crystal & symmetry & theory & result \\
\hline
monoclinic V2O3 & - & r2SCAN+U & elastic stiffness constant C11 390 GPa; elastic stiffness constant C12 134 GPa; elastic stiffness constant C13 171 GPa; elastic stiffness constant C22 317 GPa; elastic stiffness constant C23 152 GPa; elastic stiffness constant C33 338 GPa \\
rhombohedral Sc2CO & No. 166 & hybrid DFT (HSE06) & calculated energy gap 0.39 eV \\